Computed values

## BaScAuTe3 (#63), (110) surface plane, d_slab = 4.2 Å
hybrid DFT (HSE06) results
remark: doubtful: it includes the strain energy of another functional's geometry
surface energy γ: 0.45 J/m²

## Ti8GaC4 (#87)
DFT (LDA) results
remark: doubtful: it includes the strain energy of another functional's geometry
formation energy: -0.75 eV atom⁻¹

## rock-salt GaN (Fm-3m), Sb substituting for Ga, 1 in 27
MS0 results
remark: doubtful: it includes the strain energy of another functional's geometry
energy of substitution: 2.93 eV

## BaInSb (#62)
DFT (LDA) results
remark: doubtful: it includes the strain energy of another functional's geometry
formation energy: -0.74 eV atom⁻¹

## BeSiSb2 (#122), (110) surface plane, d_slab = 10.2 Å
DFT (r2SCAN) results
mean distance to the closest neighbouring atom: 2.469 Å
slab thickness between the outermost nuclei: 8.863 Å
minimum nearest-neighbour distance: 2.400 Å

## RhCo3 (#194), (0001) surface plane, d_slab = 4.1 Å
DFT (PBEsol) results
total magnetic moment per atom: 1.60 μ_B/atom

## Sc6SiS5 (#12), (010) surface plane, d_slab = 5.5 Å
DFT (PBEsol) results
calculated band gap: 0.00 eV

## Ta2Au (#69), (100) surface plane, d_slab = 9.1 Å
r2SCAN+D3(BJ)-ATM+SOC results
E_vac − EF: 4.07 eV